First-principles data

Task: estimate the LC-ωPBE-D3(BJ)/SMD//B3LYP-D4 result for the aqueous cleavage of the Si-B bond of SiH2(OH)-BH3⁻ (a cluster model of boron-doped silicon) by OH⁻ with N(CH3)4⁺ (3 further explicit waters, etchant at 1 mol/L, its parts already together, direct path with no adduct) (remark: this method missed its lab check; the change with temperature is unreliable).
Answer: base-10 logarithm of the per-bond Eyring rate in s⁻¹ at 80 °C and a pre-associated etchant concentration of 1 mol L⁻¹ -9.4

Q: What does PBE0-D3(BJ)/SMD//B3LYP-D4 give for Si-Si oxidation in the SiH₂(SiH₃)-SiH₃ silicon cluster model by H₂O₂(aq) (no further explicit waters, etchant at 1 mol/L, one-step oxidation) (remark: this method missed its lab check; the change with temperature is unreliable; another saddle is lower in this method)?
A: The per-bond log10 TST rate (rate in s⁻¹) for 1 M etchant at T = 80 °C is -12.4.

Task: estimate the LC-ωPBE-D3(BJ)/SMD//B3LYP-D4 result for Ge-O scission by H₃PO₄ (aqueous, Ge cluster model GeH(GeH₃)₂-OH) (3 further explicit waters, etchant at 1 mol/L, associative path) (remark: this method missed its lab check; the change with temperature is unreliable; rough, as its top isn't a saddle).
Answer: per-bond log10 TST rate (rate in s⁻¹) for 1 M etchant at T = 80 °C 4.3 and per-bond log10 TST rate (rate in s⁻¹) for 1 M etchant at T = 160 °C 4.1

Task: estimate the ωB97M-V/C-PCM//B3LYP-D4 result for aqueous-phase scission of the germanium–oxygen bond in GeH₂(SiH₃)-OH (a molecular model for SiGe) by the F⁻ ion (3 further explicit waters, etchant at 1 mol/L, associative path) (remark: this method missed its lab check; rough, as its top isn't a saddle).
Answer: per-bond log10 TST rate (rate in s⁻¹) for 1 M etchant at T = 25 °C -2.8

Task: estimate the r2SCAN-D4/SMD//B3LYP-D4 result for H₂O₂ oxidation of the Si–H bond of the Si model cluster Si(SiH₃)₃–H in water (1 further explicit water, etchant at 1 mol/L, multistep oxidation) (remark: this method missed its lab check; the change with temperature is unreliable).
Answer: per-bond log10 TST rate (rate in s⁻¹) for 1 M etchant at T = 80 °C -8.9

Task: estimate the LC-ωPBE-D3(BJ)/SMD//B3LYP-D4 result for the aqueous cleavage of the Si-C bond of Si(OH)2F-CH2SiH3 (a cluster model of SiC or SiCO) by OH⁻ with N(CH3)4⁺ (3 further explicit waters, etchant at 1 mol/L, its parts already together, associative path) (remark: this method missed its lab check; the change with temperature is unreliable).
Answer: base-10 logarithm of the per-bond Eyring rate in s⁻¹ at 80 °C and a pre-associated etchant concentration of 1 mol L⁻¹ -6.2

Task: estimate the ωB97M-V/C-PCM//B3LYP-D4 result for the aqueous cleavage of the In-P bond of In(OH)2(H2O)-PH2 (a cluster model of InP) by water (helped by NH3) (3 further explicit waters, etchant at 1 mol/L, hydrolysis) (remark: this method missed its lab check; the metal has fewer neighbors than in many solids, so may react far more easily than its film; the metal may hold too few waters; ωB97M-V's barriers on metals are below measured ones).
Answer: per-bond log10 TST rate (rate in s⁻¹) for 1 M etchant at T = 25 °C -6.6

Q: What does ωB97M-V/C-PCM//B3LYP-D4 give for the aqueous cleavage of the Si-N bond of Si(NH2)3-NHBH2 (a cluster model of SiBN) by HF (3 further explicit waters, etchant at 1 mol/L, associative path) (remark: this method missed its lab check; the change with temperature is unreliable; probably overstates the barrier, as another protonated group would leave first; ωB97M-V's Si-N barriers are far below those from measured etch rates)?
A: The per-bond log10 TST rate (rate in s⁻¹) for 1 M etchant at T = 80 °C is -0.8.

Task: estimate the r2SCAN-D4/SMD//B3LYP-D4 result for the aqueous cleavage of the Ge-Si bond of Ge(SiH3)(OH)2-SiH3 (a cluster model of SiGe) by HF (1 further explicit water, etchant at 1 mol/L, direct path with no adduct) (remark: this method missed its lab check; the change with temperature is unreliable; ωB97M-V's barriers for Ge and SiGe are far above those from measured etch rates).
Answer: per-bond log10 TST rate (rate in s⁻¹) for 1 M etchant at T = 80 °C -13.3

Task: estimate the PBE0-D3(BJ)/SMD//B3LYP-D4 result for HF-mediated Si–Ge bond scission in the SiGe model cluster SiF₃-Ge(SiH₃)₃ in water (3 further explicit waters, etchant at 1 mol/L, associative path) (remark: this method missed its lab check; the change with temperature is unreliable; B3LYP-D4 and ωB97M-V disagree, so the saddle may be misplaced; ωB97M-V's barriers for Ge and SiGe are far above those from measured etch rates).
Answer: per-bond log10 TST rate (rate in s⁻¹) for 1 M etchant at T = 80 °C 1.8

Task: estimate the LC-ωPBE-D3(BJ)/SMD//B3LYP-D4 result for H₃O⁺-mediated Si–O bond hydrolysis in Si(OH)₃–OSi(OH)₂F (SiO₂ cluster model) in aqueous solution (3 further explicit waters, etchant at 1 mol/L, associative path) (remark: this method missed its lab check; the change with temperature is unreliable; a structure keeps a stray imaginary mode; probably too high, as the hydronium must stay beside the bond).
Answer: per-bond log10 TST rate (rate in s⁻¹) for 1 M etchant at T = 80 °C -2.2 and per-bond log10 TST rate (rate in s⁻¹) for 1 M etchant at T = 160 °C -1.5

Q: What does PBE0-D3(BJ)/SMD//B3LYP-D4 give for Si-H bond cleavage in Si(SiH₃)₃-H (Si cluster model) by aqueous F⁻ (no further explicit waters, etchant at 1 mol/L, associative path) (remark: this method missed its lab check; the change with temperature is unreliable; rough, as its top isn't a saddle; with so few waters the barrier may be far off)?
A: The per-bond log10 TST rate (rate in s⁻¹) for 1 M etchant at T = 80 °C is -2.3.

Q: What does DLPNO-CCSD(T)/CBS//B3LYP-D4 plus ωB97M-V/SMD solvation give for the aqueous oxidation of the Si-H bond of SiF3-H by H2O2 with HCl (3 further explicit waters, etchant at 1 mol/L, its parts already together, multistep oxidation) (remark: this method missed its lab check; the change with temperature is unreliable)?
A: The base-10 logarithm of the per-bond Eyring rate in s⁻¹ at 80 °C and a pre-associated etchant concentration of 1 mol L⁻¹ is -2.4.

Q: What does r2SCAN-D4/SMD//B3LYP-D4 give for H₂O₂-mediated oxidation of the SiGeSn model compound Si(SiH₃)(SnH₃)(OH)–H at the Si–H bond in water (3 further explicit waters, etchant at 1 mol/L, one-step oxidation) (remark: this method missed its lab check; the change with temperature is unreliable; another saddle is lower in this method; a lower path may exist)?
A: The per-bond log10 TST rate (rate in s⁻¹) for 1 M etchant at T = 80 °C is -2.9.

Q: What does r2SCAN-D4/SMD//B3LYP-D4 give for the aqueous cleavage of the Ti-N bond of Ti(OH)3-NHTi(OH)3 (a cluster model of the oxidised surface of a nitride of Ti) by HF2⁻ with NH4⁺ (3 further explicit waters, etchant at 1 mol/L, its parts already together, a path on which the metal first binds the new group) (remark: this method missed its lab check; the change with temperature is unreliable; rough, as its top isn't a saddle; the metal has fewer neighbors than in many solids, so may react far more easily than its film; the metal may hold too few waters; ωB97M-V's barriers on metals are below measured ones; forms with a further bridge, which can be much lower, were left out)?
A: The base-10 logarithm of the per-bond Eyring rate in s⁻¹ at 80 °C and a pre-associated etchant concentration of 1 mol L⁻¹ is 9.4.

Q: What does PBE0-D3(BJ)/SMD//B3LYP-D4 give for the Sc(OH)₂(H₂O)-OSi(OH)₃ + HF₂⁻ reaction in water (Sc–O bond breaking, Sc silicate cluster model) (3 further explicit waters, etchant at 1 mol/L, a path on which the metal first binds the new group) (remark: this method missed its lab check; the change with temperature is unreliable; the metal has fewer neighbors than in many solids, so may react far more easily than its film; the metal may hold too few waters; ωB97M-V's barriers on metals are below measured ones; forms with a further bridge, which can be much lower, were left out)?
A: The per-bond log10 TST rate (rate in s⁻¹) for 1 M etchant at T = 80 °C is 7.0.

Task: estimate the r2SCAN-D4/SMD//B3LYP-D4 result for aqueous-phase Ge-O bond scission by HF in the SiGe oxide model cluster Ge(OH)F₂-OSiH₃ (3 further explicit waters, etchant at 1 mol/L, associative path) (remark: this method missed its lab check; the change with temperature is unreliable; another path, with a much lower barrier, may be taken instead).
Answer: per-bond log10 TST rate (rate in s⁻¹) for 1 M etchant at T = 80 °C 6.9

Q: What does ωB97M-V/C-PCM//B3LYP-D4 give for HBr-mediated W–O bond scission in the WO₃ model cluster WO₂(OH)-OWO₂OH in water (3 further explicit waters, etchant at 1 mol/L, its parts already together, a path on which the metal first binds the new group) (remark: this method missed its lab check; the change with temperature is unreliable; the metal has fewer neighbors than in many solids, so may react far more easily than its film; the metal may hold too few waters; ωB97M-V's barriers on metals are below measured ones; forms with a further bridge, which can be much lower, were left out)?
A: The base-10 logarithm of the per-bond Eyring rate in s⁻¹ at 80 °C and a pre-associated etchant concentration of 1 mol L⁻¹ is 3.1.

Q: What does ωB97M-V/C-PCM//B3LYP-D4 give for aqueous-phase rupture of the Si–O linkage in Si(OH)₃-OGe(OH)₃, a cluster mimicking the oxide on SiGe, by H₃PO₄ in the presence of H₃O⁺ (3 further explicit waters, etchant at 1 mol/L, its parts already together, associative path) (remark: this method missed its lab check; the change with temperature is unreliable)?
A: The base-10 logarithm of the per-bond Eyring rate in s⁻¹ at 80 °C and a pre-associated etchant concentration of 1 mol L⁻¹ is 0.5 and the base-10 logarithm of the per-bond Eyring rate in s⁻¹ at 160 °C and a pre-associated etchant concentration of 1 mol L⁻¹ is 0.5.

Q: What does r2SCAN-D4/SMD//B3LYP-D4 give for the reaction Si(CH₃)₂(NH₂)-NHSiH₃ + HO₂⁻ (aq, Si-N cleavage, anion O-O bond kept, SiCN cluster model) (3 further explicit waters, etchant at 1 mol/L, associative path) (remark: this method missed its lab check; the change with temperature is unreliable; ωB97M-V's Si-N barriers are far below those from measured etch rates)?
A: The per-bond log10 TST rate (rate in s⁻¹) for 1 M etchant at T = 80 °C is 1.4.

Task: estimate the LC-ωPBE-D3(BJ)/SMD//B3LYP-D4 result for the aqueous cleavage of the Si-O bond of Si(NH2)2(OH)-OSiH3 (a cluster model of silicon oxynitride) by F⁻ with NH4⁺ (3 further explicit waters, etchant at 1 mol/L, its parts already together, associative path) (remark: this method missed its lab check; the change with temperature is unreliable; probably overstates the barrier, as another protonated group would leave first).
Answer: base-10 logarithm of the per-bond Eyring rate in s⁻¹ at 80 °C and a pre-associated etchant concentration of 1 mol L⁻¹ 2.3

Task: estimate the r2SCAN-D4/SMD//B3LYP-D4 result for the aqueous cleavage of the In-O bond of In(OH)2(H2O)-OSi(OH)3 (a cluster model of a silicate of In) by HF2⁻ (3 further explicit waters, etchant at 1 mol/L, a path on which the metal first binds the new group) (remark: this method missed its lab check; the change with temperature is unreliable; the metal has fewer neighbors than in many solids, so may react far more easily than its film; the metal may hold too few waters; ωB97M-V's barriers on metals are below measured ones; forms with a further bridge, which can be much lower, were left out).
Answer: per-bond log10 TST rate (rate in s⁻¹) for 1 M etchant at T = 80 °C 7.9

Q: What does r2SCAN-D4/SMD//B3LYP-D4 give for the aqueous cleavage of the Ge-O bond of Ge(GeH3)(OH)2-OGeH3 (a cluster model of germanium's native oxide) by acid hydrolysis with H3O⁺ (3 further explicit waters, etchant at 1 mol/L, associative path) (remark: this method missed its lab check; the change with temperature is unreliable; probably too high, as the hydronium must stay beside the bond)?
A: The per-bond log10 TST rate (rate in s⁻¹) for 1 M etchant at T = 80 °C is 5.4 and the per-bond log10 TST rate (rate in s⁻¹) for 1 M etchant at T = 160 °C is 4.9.

Q: What does PBE0-D3(BJ)/SMD//B3LYP-D4 give for the reaction Si(OH)₃-OGa(OH)₂(H₂O) + HF + H₃O⁺ (aqueous Si–O cleavage, Ga silicate cluster model) (3 further explicit waters, etchant at 1 mol/L, its parts already together, associative path) (remark: this method missed its lab check; the change with temperature is unreliable; the metal has fewer neighbors than in many solids, so may react far more easily than its film; the metal may hold too few waters; forms with a further bridge, which can be much lower, were left out)?
A: The base-10 logarithm of the per-bond Eyring rate in s⁻¹ at 80 °C and a pre-associated etchant concentration of 1 mol L⁻¹ is 5.1.